{"compound": "Y2ScIn3Se6", "space_group": "C2/m, No. 12", "method": "r2SCAN", "lattice constant a [Å]": 7.050, "lattice constant b [Å]": 12.20, "lattice constant c [Å]": 8.039}
{"compound": "CoNi6Cu", "space_group": "P4/mmm, No. 123", "method": "r2SCAN", "lattice constant a [Å]": 3.492, "lattice constant c [Å]": 6.976}